Relaxed structures from a DFT study of these cases, among others:
- a bilayer of SnSSe (S-Sn-Se from the bottom) on GaSe in AbbA BcA stacking; sites lettered from the bottom, anions in capitals, strained to a common lattice
- a bilayer of SnSSe (S-Sn-Se from the bottom) on GaSe in AbbA CaB stacking; sites lettered from the bottom, anions in capitals, strained to a common lattice
- a bilayer of SnSSe (S-Sn-Se from the bottom) on GaSe midway between AbbA BcA and AbbA CaB stacking; sites lettered from the bottom, anions in capitals, strained to a common lattice
- a bilayer of SnSSe (S-Sn-Se from the bottom) on GaSe in AbbA AbC stacking; sites lettered from the bottom, anions in capitals, strained to a common lattice
- a bilayer of SnSSe (S-Sn-Se from the bottom) on GaSe sliding from AbbA BcA to AbbA CaB stacking; sites lettered from the bottom, anions in capitals, strained to a common lattice
- a bilayer of SnSSe (S-Sn-Se from the bottom) on GaSe with its upper layer shifted 1/6 of the cell's long diagonal from AbbA AbC stacking; sites lettered from the bottom, anions in capitals, strained to a common lattice
- a bilayer of SnSSe (S-Sn-Se from the bottom) on GaSe with its upper layer shifted 5/12 of the cell's long diagonal from AbbA AbC stacking; sites lettered from the bottom, anions in capitals, strained to a common lattice
- a bilayer of SnSSe (S-Sn-Se from the bottom) on GaSe with its upper layer shifted 7/12 of the cell's long diagonal from AbbA AbC stacking; sites lettered from the bottom, anions in capitals, strained to a common lattice

They can include metastable forms, forms that only their symmetry keeps from distorting, and reference structures, such as a clean host or a free molecule. Many lattices were held, and may come from another functional.

A free-standing sheet (2 Ga, 1 S, 3 Se and 1 Sn atoms), relaxed in r2SCAN+rVV10:
7
Lattice="3.2423 -1.872 0 3.2423 1.872 0 0 0 26" pbc="T T F"
Se 0 0 7.183
Ga 2.162 0 8.349
Ga 2.162 0 10.781
Se 0 0 11.947
S 0 0 15.805
Sn 2.162 0 17.251
Se 4.323 0 18.848

A free-standing sheet (2 Ga, 1 S, 3 Se and 1 Sn atoms), relaxed in r2SCAN+rVV10 with the layers' lateral shift held:
7
Lattice="3.2423 -1.872 0 3.2423 1.872 0 0 0 26" pbc="T T F"
Se 0.011 0 7.322
Ga 2.172 0 8.488
Ga 2.153 0 10.92
Se 6.472 0 12.086
S 1.091 0 15.646
Sn 3.239 0 17.092
Se 5.397 0 18.689

A free-standing sheet (2 Ga, 1 S, 3 Se and 1 Sn atoms), relaxed in r2SCAN+rVV10:
7
Lattice="3.2423 -1.872 0 3.2423 1.872 0 0 0 26" pbc="T T F"
Se 0 0 7.539
Ga 2.162 0 8.705
Ga 2.162 0 11.137
Se 0 0 12.303
S 2.162 0 15.449
Sn 4.323 0 16.894
Se 0 0 18.491

A free-standing sheet (2 Ga, 1 S, 3 Se and 1 Sn atoms), relaxed in r2SCAN+rVV10 with the layers' lateral shift held:
7
Lattice="3.2423 -1.872 0 3.2423 1.872 0 0 0 26" pbc="T T F"
Se 6.479 0 7.498
Ga 2.157 0 8.664
Ga 2.166 0 11.096
Se 0.005 0 12.262
S 2.693 0 15.479
Sn 4.867 0 16.924
Se 0.546 0 18.521

A free-standing sheet (2 Ga, 1 S, 3 Se and 1 Sn atoms), relaxed in r2SCAN+rVV10 with the layers' lateral shift held:
7
Lattice="3.2423 -1.872 0 3.2423 1.872 0 0 0 26" pbc="T T F"
Se 6.483 0 7.466
Ga 2.16 0 8.632
Ga 2.164 0 11.064
Se 0.001 0 12.229
S 3.236 0 15.514
Sn 5.406 0 16.96
Se 1.085 0 18.557

A free-standing sheet (2 Ga, 1 S, 3 Se and 1 Sn atoms), relaxed in r2SCAN+rVV10 with the layers' lateral shift held:
7
Lattice="3.2423 -1.872 0 3.2423 1.872 0 0 0 26" pbc="T T F"
Se 0.003 0 7.487
Ga 2.164 0 8.653
Ga 2.161 0 11.085
Se 6.48 0 12.25
S 3.782 0 15.494
Sn 5.944 0 16.939
Se 1.622 0 18.536

A free-standing sheet (2 Ga, 1 S, 3 Se and 1 Sn atoms), relaxed in r2SCAN+rVV10:
7
Lattice="3.2423 -1.872 0 3.2423 1.872 0 0 0 26" pbc="T T F"
Se 0 0 7.527
Ga 2.162 0 8.693
Ga 2.162 0 11.125
Se 0 0 12.289
S 4.323 0 15.466
Sn 0 0 16.91
Se 2.162 0 18.507

A free-standing sheet (2 Ga, 1 S, 3 Se and 1 Sn atoms), relaxed in r2SCAN+rVV10 with the layers' lateral shift held:
7
Lattice="3.2423 -1.872 0 3.2423 1.872 0 0 0 26" pbc="T T F"
Se 6.476 0 7.316
Ga 2.154 0 8.482
Ga 2.167 0 10.914
Se 0.011 0 12.08
S 5.397 0 15.655
Sn 1.083 0 17.101
Se 3.247 0 18.698

A free-standing sheet (2 Ga, 1 S, 3 Se and 1 Sn atoms), relaxed in rev-vdW-DF2:
7
Lattice="3.2656 -1.8854 0 3.2656 1.8854 0 0 0 26" pbc="T T F"
Se 0 0 7.18
Ga 2.177 0 8.368
Ga 2.177 0 10.818
Se 0 0 12.007
S 0 0 15.749
Sn 2.177 0 17.216
Se 4.354 0 18.835

A free-standing sheet (2 Ga, 1 S, 3 Se and 1 Sn atoms), relaxed in rev-vdW-DF2 with the layers' lateral shift held:
7
Lattice="3.2656 -1.8854 0 3.2656 1.8854 0 0 0 26" pbc="T T F"
Se 0.014 0 7.316
Ga 2.191 0 8.504
Ga 2.165 0 10.955
Se 6.515 0 12.143
S 1.103 0 15.595
Sn 3.261 0 17.061
Se 5.433 0 18.681

A free-standing sheet (2 Ga, 1 S, 3 Se and 1 Sn atoms), relaxed in rev-vdW-DF2:
7
Lattice="3.2656 -1.8854 0 3.2656 1.8854 0 0 0 26" pbc="T T F"
Se 0 0 7.537
Ga 2.177 0 8.726
Ga 2.177 0 11.177
Se 0 0 12.367
S 2.177 0 15.392
Sn 4.354 0 16.858
Se 0 0 18.476

A free-standing sheet (2 Ga, 1 S, 3 Se and 1 Sn atoms), relaxed in rev-vdW-DF2 with the layers' lateral shift held:
7
Lattice="3.2656 -1.8854 0 3.2656 1.8854 0 0 0 26" pbc="T T F"
Se 6.523 0 7.494
Ga 2.169 0 8.682
Ga 2.185 0 11.133
Se 0.009 0 12.322
S 2.71 0 15.425
Sn 4.902 0 16.891
Se 0.552 0 18.51

A free-standing sheet (2 Ga, 1 S, 3 Se and 1 Sn atoms), relaxed in rev-vdW-DF2 with the layers' lateral shift held:
7
Lattice="3.2656 -1.8854 0 3.2656 1.8854 0 0 0 26" pbc="T T F"
Se 6.527 0 7.463
Ga 2.173 0 8.651
Ga 2.182 0 11.102
Se 0.003 0 12.29
S 3.257 0 15.459
Sn 5.445 0 16.925
Se 1.095 0 18.544

A free-standing sheet (2 Ga, 1 S, 3 Se and 1 Sn atoms), relaxed in rev-vdW-DF2 with the layers' lateral shift held:
7
Lattice="3.2656 -1.8854 0 3.2656 1.8854 0 0 0 26" pbc="T T F"
Se 0.003 0 7.479
Ga 2.18 0 8.667
Ga 2.177 0 11.118
Se 6.526 0 12.306
S 3.808 0 15.446
Sn 5.987 0 16.912
Se 1.634 0 18.53

A free-standing sheet (2 Ga, 1 S, 3 Se and 1 Sn atoms), relaxed in rev-vdW-DF2:
7
Lattice="3.2656 -1.8854 0 3.2656 1.8854 0 0 0 26" pbc="T T F"
Se 0 0 7.527
Ga 2.177 0 8.715
Ga 2.177 0 11.166
Se 0 0 12.352
S 4.354 0 15.408
Sn 0 0 16.873
Se 2.177 0 18.492

A free-standing sheet (2 Ga, 1 S, 3 Se and 1 Sn atoms), relaxed in rev-vdW-DF2 with the layers' lateral shift held:
7
Lattice="3.2656 -1.8854 0 3.2656 1.8854 0 0 0 26" pbc="T T F"
Se 6.52 0 7.305
Ga 2.166 0 8.493
Ga 2.185 0 10.944
Se 0.014 0 12.132
S 5.434 0 15.61
Sn 1.092 0 17.076
Se 3.271 0 18.695

A free-standing sheet (2 Ga, 1 S, 3 Se and 1 Sn atoms), relaxed in optB86b-vdW:
7
Lattice="3.2584 -1.8812 0 3.2584 1.8812 0 0 0 26" pbc="T T F"
Se 0 0 7.181
Ga 2.172 0 8.371
Ga 2.172 0 10.817
Se 0 0 12.008
S 0 0 15.746
Sn 2.172 0 17.213
Se 4.344 0 18.833

A free-standing sheet (2 Ga, 1 S, 3 Se and 1 Sn atoms), relaxed in optB86b-vdW with the layers' lateral shift held:
7
Lattice="3.2584 -1.8812 0 3.2584 1.8812 0 0 0 26" pbc="T T F"
Se 0.015 0 7.315
Ga 2.187 0 8.505
Ga 2.16 0 10.951
Se 6.5 0 12.142
S 1.1 0 15.594
Sn 3.254 0 17.061
Se 5.421 0 18.682

A free-standing sheet (2 Ga, 1 S, 3 Se and 1 Sn atoms), relaxed in optB86b-vdW:
7
Lattice="3.2584 -1.8812 0 3.2584 1.8812 0 0 0 26" pbc="T T F"
Se 0 0 7.534
Ga 2.172 0 8.724
Ga 2.172 0 11.171
Se 0 0 12.363
S 2.172 0 15.394
Sn 4.344 0 16.861
Se 0 0 18.48

A free-standing sheet (2 Ga, 1 S, 3 Se and 1 Sn atoms), relaxed in optB86b-vdW with the layers' lateral shift held:
7
Lattice="3.2584 -1.8812 0 3.2584 1.8812 0 0 0 26" pbc="T T F"
Se 6.508 0 7.491
Ga 2.164 0 8.681
Ga 2.18 0 11.127
Se 0.009 0 12.318
S 2.704 0 15.427
Sn 4.891 0 16.894
Se 0.551 0 18.514

A free-standing sheet (2 Ga, 1 S, 3 Se and 1 Sn atoms), relaxed in optB86b-vdW with the layers' lateral shift held:
7
Lattice="3.2584 -1.8812 0 3.2584 1.8812 0 0 0 26" pbc="T T F"
Se 6.513 0 7.46
Ga 2.168 0 8.651
Ga 2.177 0 11.097
Se 0.003 0 12.287
S 3.25 0 15.46
Sn 5.433 0 16.927
Se 1.092 0 18.547

A free-standing sheet (2 Ga, 1 S, 3 Se and 1 Sn atoms), relaxed in optB86b-vdW with the layers' lateral shift held:
7
Lattice="3.2584 -1.8812 0 3.2584 1.8812 0 0 0 26" pbc="T T F"
Se 0.003 0 7.477
Ga 2.175 0 8.667
Ga 2.171 0 11.113
Se 6.512 0 12.303
S 3.8 0 15.447
Sn 5.974 0 16.913
Se 1.63 0 18.533

A free-standing sheet (2 Ga, 1 S, 3 Se and 1 Sn atoms), relaxed in optB86b-vdW:
7
Lattice="3.2584 -1.8812 0 3.2584 1.8812 0 0 0 26" pbc="T T F"
Se 0 0 7.521
Ga 2.172 0 8.711
Ga 2.172 0 11.158
Se 0 0 12.346
S 4.344 0 15.413
Sn 0 0 16.879
Se 2.172 0 18.498

A free-standing sheet (2 Ga, 1 S, 3 Se and 1 Sn atoms), relaxed in optB86b-vdW with the layers' lateral shift held:
7
Lattice="3.2584 -1.8812 0 3.2584 1.8812 0 0 0 26" pbc="T T F"
Se 6.505 0 7.306
Ga 2.16 0 8.496
Ga 2.181 0 10.942
Se 0.015 0 12.133
S 5.422 0 15.607
Sn 1.089 0 17.074
Se 3.264 0 18.694

A free-standing sheet (2 Ga, 1 S, 3 Se and 1 Sn atoms), relaxed in LDA:
7
Lattice="3.2056 -1.8508 0 3.2056 1.8508 0 0 0 25" pbc="T T F"
Se 0 0 6.754
Ga 2.137 0 7.923
Ga 2.137 0 10.326
Se 0 0 11.497
S 0 0 15.203
Sn 2.137 0 16.655
Se 4.274 0 18.256

A free-standing sheet (2 Ga, 1 S, 3 Se and 1 Sn atoms), relaxed in LDA with the layers' lateral shift held:
7
Lattice="3.2056 -1.8508 0 3.2056 1.8508 0 0 0 25" pbc="T T F"
Se 0.009 0 6.899
Ga 2.146 0 8.068
Ga 2.129 0 10.472
Se 6.401 0 11.643
S 1.079 0 15.036
Sn 3.202 0 16.489
Se 5.336 0 18.09

A free-standing sheet (2 Ga, 1 S, 3 Se and 1 Sn atoms), relaxed in LDA:
7
Lattice="3.2056 -1.8508 0 3.2056 1.8508 0 0 0 25" pbc="T T F"
Se 0 0 7.148
Ga 2.137 0 8.318
Ga 2.137 0 10.723
Se 0 0 11.896
S 2.137 0 14.79
Sn 4.274 0 16.243
Se 0 0 17.843

A free-standing sheet (2 Ga, 1 S, 3 Se and 1 Sn atoms), relaxed in LDA with the layers' lateral shift held:
7
Lattice="3.2056 -1.8508 0 3.2056 1.8508 0 0 0 25" pbc="T T F"
Se 6.403 0 7.104
Ga 2.129 0 8.273
Ga 2.145 0 10.678
Se 0.008 0 11.849
S 2.659 0 14.826
Sn 4.812 0 16.28
Se 0.543 0 17.88

A free-standing sheet (2 Ga, 1 S, 3 Se and 1 Sn atoms), relaxed in LDA with the layers' lateral shift held:
7
Lattice="3.2056 -1.8508 0 3.2056 1.8508 0 0 0 25" pbc="T T F"
Se 6.407 0 7.065
Ga 2.133 0 8.234
Ga 2.142 0 10.639
Se 0.003 0 11.81
S 3.196 0 14.871
Sn 5.346 0 16.324
Se 1.076 0 17.924

A free-standing sheet (2 Ga, 1 S, 3 Se and 1 Sn atoms), relaxed in LDA with the layers' lateral shift held:
7
Lattice="3.2056 -1.8508 0 3.2056 1.8508 0 0 0 25" pbc="T T F"
Se 0.002 0 7.088
Ga 2.139 0 8.257
Ga 2.137 0 10.661
Se 6.407 0 11.832
S 3.737 0 14.849
Sn 5.877 0 16.302
Se 1.605 0 17.902

A free-standing sheet (2 Ga, 1 S, 3 Se and 1 Sn atoms), relaxed in LDA:
7
Lattice="3.2056 -1.8508 0 3.2056 1.8508 0 0 0 25" pbc="T T F"
Se 0 0 7.133
Ga 2.137 0 8.302
Ga 2.137 0 10.706
Se 0 0 11.876
S 4.274 0 14.813
Sn 0 0 16.266
Se 2.137 0 17.865

A free-standing sheet (2 Ga, 1 S, 3 Se and 1 Sn atoms), relaxed in LDA with the layers' lateral shift held:
7
Lattice="3.2056 -1.8508 0 3.2056 1.8508 0 0 0 25" pbc="T T F"
Se 6.405 0 6.889
Ga 2.131 0 8.058
Ga 2.142 0 10.462
Se 0.008 0 11.632
S 5.337 0 15.05
Sn 1.071 0 16.502
Se 3.209 0 18.103

A free-standing sheet (2 Ga, 1 S, 3 Se and 1 Sn atoms), relaxed in r2SCAN+rVV10 with the layers' lateral shift held:
7
Lattice="3.2423 -1.872 0 3.2423 1.872 0 0 0 26" pbc="T T F"
Se 3.24 1.861 7.405
Ga 2.159 -0.011 8.571
Ga 2.164 0.008 11.003
Se 3.244 -1.859 12.168
S 3.238 0.458 15.569
Sn 5.405 0.471 17.015
Se 1.084 0.475 18.612
